Calculated properties

## TaTiNb2O8 (space group Pmmm)
MACE-MPA-0 (machine-learned potential) results
shear modulus (Hill average): 73.39 GPa
Young's modulus (Hill average): 197.2 GPa
highest zone-centre vibration of the computed cell: 633.3 cm⁻¹
Poisson's ratio (Hill average): 0.344
longitudinal speed of sound in a polycrystal: 6.985 km/s
transverse speed of sound in a polycrystal: 3.410 km/s

## HfZrBr7Cl (space group P1)
PET-OMAD-S+D3(BJ) (machine-learned potential) results
shear modulus (Hill average): 8.55 GPa
Young's modulus (Hill average): 21.48 GPa
highest zone-centre vibration of the computed cell: 290.0 cm⁻¹
energy of mixing from HfZrCl8 and HfZrBr8 in the P2 structure: 0.670 meV/atom

## intermetallic Ni$_2$CuAu$_5$ (space group P2/m)
EAM (force field) results
shear modulus (Hill average): 35.80 GPa
Young's modulus (Hill average): 99.60 GPa
highest zone-centre vibration of the computed cell: 202.0 cm⁻¹
energy of mixing from NiCu3 and NiAu3 in the R-3m structure: -43.89 meV/atom
Poisson's ratio (Hill average): 0.391
longitudinal speed of sound in a polycrystal: 3.531 km/s

## Ge4SnSiN8 (space group Pm)
PET-OMAD-S (machine-learned potential) results
shear modulus (Hill average): 67.59 GPa
Young's modulus (Hill average): 175.1 GPa
highest zone-centre vibration of the computed cell: 930.7 cm⁻¹
energy of mixing from Ge2SiN4 and Ge2SnN4 in the Pm structure: 30.15 meV/atom